Calculated properties

Compound & Symmetry & Functional & Computed band gap [eV] \\
\hline
lithium copper fluoride Li$_{2}$Cu$_{2}$F$_{5}$ & P2$_{1}$/m & HSE06 hybrid DFT & 0.00 \\
RuOF2 & Pca21 & r2SCAN+rVV10 & 0.63 \\
AgNO$_{3}$ & R3c & GW (G₀W₀@r2SCAN) & 4.42 \\
thallium mercury bromide Tl$_{4}$HgBr$_{6}$ & P4/mnc & HSE06 hybrid DFT & 2.52 \\
cesium lithium rhodium hydride Cs$_{2}$LiRhH$_{6}$ & P$\bar{3}$m1 & HSE06 hybrid DFT & 4.63 \\
francium lead fluoride FrPbF$_{3}$ & R3c & HSE06 hybrid DFT & 4.47 \\
Rb3Ac2PuTe6 & C2/m & HSE06 hybrid DFT & 2.16 \\
C$_{14}$H$_{32}$B$_{2}$MnO$_{18}$ & P$\bar{1}$ & r2SCAN+rVV10 & 1.71 \\